First-principles data

## GeSi$_{2}$ [Cm], +1.6% strain along the [010] axis, no transverse cell relaxation
GGA-PBE results
remark: doubtful
conduction-band effective mass: 0.25 m0

## Ge2SiN4 [P21/m]
LDA results
conduction-band effective mass: 0.36 m0

## CuReO4 [Fd-3m]
GGA-PBEsol results
conduction-band effective mass: 2.48 m0

## TiGeSi2O8 [P3m1], at 15 GPa
rSCAN results
conduction-band effective mass: 0.94 m0

## TiZrPb$_{2}$O$_{6}$ [Amm2]
GGA-PBE results
remark: doubtful
conduction-band effective mass: 0.48 m0

## TiZrBa$_{2}$O$_{6}$ [P4/mmm], under uniaxial strain of +1% in the [001] direction
GGA-PBEsol results
remark: doubtful
conduction-band effective mass: 0.67 m0

## Ga5InN6 [P3m1]
GGA-PBEsol results
conduction-band effective mass: 0.12 m0

## BrF$_{3}$ [Cmc2$_{1}$], +0.5% equibiaxial strain in (001)
PBE+D3(BJ) results
remark: doubtful
conduction-band effective mass: 1.54 m0

## Bi$_{2}$Ag$_{2}$Se$_{3}$S [Imm2]
LAK results
remark: doubtful: the gap is so narrow that the bands may be inverted
conduction-band effective mass: 0.19 m0

## TaBa$_{2}$ScO$_{6}$ [P4/mmm]
LDA results
conduction-band effective mass: 0.54 m0

## CdSn$_{2}$CaO$_{4}$ [Pm]
GGA-PBE results
remark: doubtful
conduction-band effective mass: 0.62 m0

## Ti$_{2}$HfBa$_{3}$O$_{9}$ [Pmm2], (001) plane strained biaxially by +1.6%, remaining dimensions unchanged
r²SCAN results
conduction-band effective mass: 0.91 m0

## CdMg3S3Te [P3m1]
GLLB-SC results
conduction-band effective mass: 0.28 m0

## AlYN$_{2}$ [P4/mmm]
GGA-PBEsol results
conduction-band effective mass: 0.10 m0

## Bi$_{5}$SbTe$_{9}$, ultrathin sheet
PBEsol+D3(BJ) results
conduction-band effective mass: 0.09 m0

## AgNaCl$_{2}$ [P3m1]
TPSS results
conduction-band effective mass: 0.41 m0

## InScY$_{6}$N$_{8}$ [R-3m]
GGA-PBE results
conduction-band effective mass: 0.29 m0

## wurtzite AlN [P6$_{3}$mc], under uniaxial strain of +1% in the [11-20] direction
revPBE+D3(BJ) results
conduction-band effective mass: 0.37 m0

## Pb3Cd2S3Se2 [R3m]
GGA-PBE results
remark: doubtful
conduction-band effective mass: 0.20 m0

## ZnCdTe$_{2}$ [P3m1]
GGA-PBEsol results
conduction-band effective mass: 0.07 m0

## hexagonal BN, +2% equibiaxial strain in (0001)
GGA-PBE results
conduction-band effective mass: 0.51 m0

## TlCsIBr [P4/mmm]
r²SCAN results
conduction-band effective mass: 0.49 m0

## In$_{3}$GaO$_{6}$ [R3], same cell size and shape as ScIn$_{3}$O$_{6}$
WC results
conduction-band effective mass: 0.11 m0

## MgGeO$_{2}$ [P4mm], P = 1.5 GPa
optB88-vdW results
conduction-band effective mass: 0.59 m0